r²SCAN+rVV10 with HSE06 band edges predicts that the Pnma LaGaO3(100)/P-43m Cu3TaSe4(110) interface has a hole barrier from LaGaO3 into Cu3TaSe4 of -2.64 eV and an electron barrier from Cu3TaSe4 into LaGaO3 of 0.46 eV.